Calculated properties

CuInC2O6 in R-3 by GGA-PBE → V/N 10.9 Å³/atom
rhombohedral Zr3N2 in R3m by PET-OMat-S (machine-learned potential) → V/N 14.7 Å³/atom